Task: estimate the r2SCAN result for Ni12AlSb3 (P4/mmm, #123).
Answer: interband ε2 (3 eV) 9.1 and interband ε2 (5 eV) 8.3